According to WC, ordered Cd0.5Zn0.5O (P4/nmm, No. 129) has a mean density of states in a window of roughly ±0.2 eV centred on EF of 0.183 states/eV per atom.
According to DFT-PBE, Zr6CN3 (R3, No. 146) (uniaxial [0001] strain of +0.75%) has a mean density of states in a window of roughly ±0.2 eV centred on EF of 0.625 states/eV per atom, a strain energy Es of 0.781 meV atom⁻¹ and a longitudinal stress in uniaxial tension (+) or compression (−) of 2.220 GPa.
At the DFT-PBEsol level, LiCaMg2 (P4/mmm, No. 123) (+3.6% (001) biaxial strain) shows a mean density of states in a window of roughly ±0.2 eV centred on EF of 0.590 states/eV per atom and a ⟨σ∥⟩ (tension positive) of 1.258 GPa.
At the DFT-r2SCAN level, alpha-Sn (Fd-3m, No. 227) (uniaxial [001] strain of +1.6%) shows a mean density of states in a window of roughly ±0.2 eV centred on EF of 0.034 states/eV per atom.